Simulation summary

## cubic HgKLiTe (space group F-43m)
DFT-PBEsol results
remark: without LO-TO splitting
ω$_{max}$(Γ): 159 cm-1

## hexagonal ScCsS$_{2}$ (space group P6$_{3}$/mmc)
TM results
volume per atom: 25.4 A^3/atom

## tetragonal Ca$_{4}$Rb$_{3}$CsAs$_{2}$Sb$_{2}$ (space group I4mm)
DFT-PBEsol results
polycrystalline shear modulus in the Voigt-Reuss-Hill approximation: 10.59 GPa
VRH Young's modulus: 27.01 GPa
highest Γ-point phonon frequency of the simulation cell: 235.0 cm-1
energy relative to the composition-weighted average of Cs$_{2}$Ca$_{2}$AsSb and Rb$_{2}$Ca$_{2}$AsSb in their P4mm forms: 1.303 meV atom⁻¹
VRH Poisson's ratio: 0.275
aggregate compressional wave velocity V$_{P}$: 3.125 km/s

## Sc2Pt3Zn (space group P-3m1)
hybrid DFT (HSE06) results
N(E) within ~0.2 eV of E$_{F}$: 0.473 states/eV per atom

## ZrTa3Ge2 (space group I4mm)
DFT (r2SCAN) results
ρλ product along [001]: 43.51 10⁻¹⁶ Ω m²

## tetragonal Ca$_{4}$Sr$_{2}$GeO$_{8}$ (space group I4/mmm)
r2SCAN+D3(BJ)-ATM results
remark: doubtful: it includes the strain energy of another functional's geometry
energy relative to the composition-weighted average of Ca$_{6}$GeO$_{8}$ and Sr$_{6}$GeO$_{8}$ in their Fm-3m forms: 39.16 meV atom⁻¹

## monoclinic Pt$_{2}$WS$_{6}$ (space group C2/m)
optB88-vdW results
computed energy band gap: 0.00 eV

## trigonal Hf$_{2}$C (space group P-31m)
DFT-PBEsol results
volume per atom: 15.8 A^3/atom

## α-molybdenum trichloride
LC-ωPBE results
computed energy band gap: 9.20 eV

## tetragonal Ca$_{4}$AsSbO (space group I4mm), biaxial ε$_{∥}$ = -0.8%, (100) plane
MACE-MPA-0 (machine-learned potential) results
softest optical mode frequency at q = 0 (negative if unstable): 78.28 cm-1

## rhombohedral BiZr$_{2}$Sb (space group R3m), [0001] axis strained uniaxially by -0.75%
DFT-PBEsol results
N(E) within ~0.2 eV of E$_{F}$: 0.294 states/eV per atom
average electron speed at the Fermi level: 3.040 10⁵ m/s
E(ε) − E(0): 0.269 meV atom⁻¹
uniaxial stress (tension positive): -0.469 GPa

## hexagonal Ag$_{3}$Si (space group P6$_{3}$/mmc)
DFT (r2SCAN) results
heat of formation: 0.22 eV/atom

## TaRhAl (space group Imma)
MACE-MPA-0 (machine-learned potential) results
volume per atom: 15.4 A^3/atom

## rhombohedral ordered Ti$_{0.2}$Zr$_{0.8}$ (space group R-3m)
DFT (LDA) results
N(E) within ~0.2 eV of E$_{F}$: 1.731 states/eV per atom

## Ca2SrHf2O7 (space group I4/mmm)
hybrid DFT (HSE06) results
computed E$_{g}$^dir: 5.500 eV

## rhombohedral HgMgNa$_{2}$F$_{6}$ (space group R3), [1-100] axis strained uniaxially by -0.5%
AK13 results
computed E$_{g}$^dir: 4.417 eV